Calculated properties

1. aluminum [Fm-3m, No. 225], adsorbed atomic H on the (111) surface, unreconstructed stepped (332) surface, 13.1 Å wide terraces, close-packed B steps with triangular microfacets, H adsorbed in hcp hollows at the step every 8.5 Å, each bound to 1 edge Al and 2 terrace Al: DFT (PBEsol) (remark: not checked against measurements; on a coarse k-mesh; may be a saddle) relative energy ΔE with respect to the preferred site at the step 0.30 eV
2. Ir [Fm-3m], adsorbed atomic F on the (111) surface, unreconstructed, with the B step (close-packed, with a triangular microfacet), on the vicinal (332) surface with terraces 12.5 Å wide, one F per 8.1 Å of step, with F at the step, bonded to 2 Ir of the step's edge: DFT (PBEsol) (remark: not checked against measurements; on a coarse k-mesh; may be a saddle) relative energy ΔE with respect to the preferred site at the step 0.16 eV